r2SCAN run on tetragonal Ge1 Pb1 Sn2 (space group I4̄2d) finished: lattice parameter a = 6.456 Å, c-axis length = 12.78 Å, theoretical density = 6.448 g/cm³, mean NN distance = 2.733 Å, shortest bond length from Pb to its first coordination sphere = 2.908 Å, longest Pb–X distance (X = first-shell neighbor) = 2.908 Å
SevenNet-0 (machine-learned potential) run on tetragonal O4 Rb2 U1 (space group I4/mmm) finished: volume per atom = 19.5 Å³/atom